Computed values

rev-vdW-DF2 gives H atom adsorbed on Rh(211) at a B precoverage of 10.3 nm⁻² (1.07 nm² of surface per periodic cell) a d(H_ads–Rh_surf), shortest of 1.86 Å.